We ran DFT-PBEsol on Ni₄GeSi₃ [Pmm2, no. 25] and found that its density of electronic states g(E) within roughly 0.4 eV on either side of the Fermi level is 0.296 states/eV per atom. When α-MgPd₃ is calculated with DFT-r2SCAN (remark: doubtful), the density of electronic states g(E) within roughly 0.4 eV on either side of the Fermi level is 0.663 states/eV per atom. We ran DFT-PBEsol on BaSrSi₄ [P2/m, no. 10] and found that its density of electronic states g(E) within roughly 0.4 eV on either side of the Fermi level is 0.296 states/eV per atom. We ran optB88-vdW on the Pb_Ta defect (site 2 of 2) in Ta₃NbC₄ [Cmmm, no. 65] (1/12 substitution) and found that its density of electronic states g(E) within roughly 0.4 eV on either side of the Fermi level is 0.335 states/eV per atom. When the B_C defect in V₂CN [P4/mmm, no. 123] (1/8 substitution) is calculated with DFT-r2SCAN, the density of electronic states g(E) within roughly 0.4 eV on either side of the Fermi level is 0.650 states/eV per atom. We ran vdW-DF-C09 on the As_Si defect (next to 1 Si) in Ba₅Si₃ [P4/ncc, no. 130] (1/12 substitution) and found that its density of electronic states g(E) within roughly 0.4 eV on either side of the Fermi level is 0.562 states/eV per atom. When the Sb_Si defect (site 3 of 3) in VSi₅C₆ [P4̄m2, no. 115] (10% Sb doping) is calculated with DFT-PBE, the density of electronic states g(E) within roughly 0.4 eV on either side of the Fermi level is 0.243 states/eV per atom, the spin polarization near the Fermi level is 37.66 %, the M_tot per cell is 1.401 μB and the highest spin magnetic moment among all atomic sites is 0.656 μB. When a neutral Y vacancy in tetragonal YC2 [I4/mmm] (24-atom cell) is calculated with rSCAN, the density of electronic states g(E) within roughly 0.4 eV on either side of the Fermi level is 0.207 states/eV per atom. When In substituting for Ti in alpha-Ti [P63/mmc] (1 in 36) is calculated with DFT-PBEsol, the density of electronic states g(E) within roughly 0.4 eV on either side of the Fermi level is 1.225 states/eV per atom. When Ir₄Mn₃Al [Im3̄m, no. 229] is calculated with DFT-PBE, the density of electronic states g(E) within roughly 0.4 eV on either side of the Fermi level is 0.604 states/eV per atom, the spin polarization near the Fermi level is 68.57 % and the highest spin magnetic moment among all atomic sites is 3.344 μB. When VB₂ (vanadium diboride) [Cmmm, no. 65] is calculated with LAK, the density of electronic states g(E) within roughly 0.4 eV on either side of the Fermi level is 0.354 states/eV per atom. When the In_Ni defect in NiSnSb₂ [R3m, no. 160] (1/7 substitution) is calculated with DFT (LDA), the density of electronic states g(E) within roughly 0.4 eV on either side of the Fermi level is 0.462 states/eV per atom. When the W_Zr defect (site 2 of 2) in HfZr₂TiN₄ [P2/m, no. 10] (+1.2% biaxial strain in the (001) plane ({0001} of the parent hexagonal lattice), 12.5% W doping) is calculated with DFT (LDA), the density of electronic states g(E) within roughly 0.4 eV on either side of the Fermi level is 0.376 states/eV per atom. When the V_Ge⁰ defect (next to 1 Ge, 6 Pt and 1 Si) in Pt₈Ge₃Si₅ [Pm, no. 6] (supercell of 32 atoms) is calculated with DFT-PBE, the density of electronic states g(E) within roughly 0.4 eV on either side of the Fermi level is 0.268 states/eV per atom. When the O_N defect in ScTaN₂ [P6₃/mmc, no. 194] (1/16 substitution) is calculated with DFT-r2SCAN, the density of electronic states g(E) within roughly 0.4 eV on either side of the Fermi level is 0.219 states/eV per atom. We ran DFT-PBEsol on WGeSi [I4mm, no. 107] and found that its density of electronic states g(E) within roughly 0.4 eV on either side of the Fermi level is 0.212 states/eV per atom.